{"compound": "Ru(0001)-(2×2) with 0.25 ML of O in hcp sites", "system": "surface Ru atom (bonded to 9 Ru, and to F of the adsorbate; 1.2 Å below the adsorbate-free surface's top heavy atom) beside reacted CF2 (split into CF (on Ru) and F (on Ru)), coverage 0.99 per nm²", "method": "r2SCAN on r2SCAN+rVV10 geometries", "remark": "other products may be lower", "atoms-in-molecules (AIM) charge on Ru in the ground state [e]": 0.20, "Bader charge on Ru in the core-hole state, including the charge of the hole [e]": -0.10}